DFT results

Task: estimate the rev-vdW-DF2 result for the reaction AlH3(N(CH3)3)* → AlH2(N(CH3)3)* + H* on Al-terminated RuAl(100) precovered with 1.9 dmbd per nm² (1.61 nm² cell, dmbd: 2,3-dimethylbutadiene).
Answer: Al-H distance in the transition state (breaking bond) 3.72 Å, magnitude of the transition state's imaginary frequency (rigid slab) 364 cm-1, net Bader charge on the adsorbate in the transition state -0.54 e and zero-point correction to the forward barrier -0.08 eV

Q: What does rev-vdW-DF2 give for AlHCl(ads) → AlCl(ads) + H(ads) on Al/Cu-terminated η2-CuAl(001) in the b < c < a axis setting?
A: The Al-H distance in the transition state (breaking bond) is 2.67 Å, the magnitude of the transition state's imaginary frequency (rigid slab) is 375 cm-1, the net Bader charge on the adsorbate in the transition state is -0.55 e and the zero-point correction to the forward barrier is -0.06 eV.